Simulation summary

HSE06 predicts that near-interface oxygen vacancy in a-La₂O₃/a-SiO₂ (within a-SiO₂, 3.3 Å beyond interface 1, first shell of 2 Si) (remark: one site in one model; this method missed its lab check) has a transition level above valence band of amorphous La2O3 (+2/0) of 0.70 eV, a transition level below conduction band of amorphous La2O3 (+2/0) of 4.03 eV, a transition level above valence band of amorphous SiO2 (+2/0) of 2.72 eV and a transition level below conduction band of amorphous SiO2 (+2/0) of 4.76 eV.